SnCu3Hf4O12 (space group Im-3, #204) / MACE-MPA-0 (machine-learned potential) / longitudinal speed of sound in a polycrystal: 6.054 km/s / transverse speed of sound in a polycrystal: 3.212 km/s / elastic Debye temperature: 468.0 K